Calculated properties

ordered In0.5Ga0.5Te (space group I222), +2% biaxial strain in the (100) plane by WC => energy relative to the unstrained cell 3.864 meV/atom, mean in-plane stress, positive in tension 1.001 GPa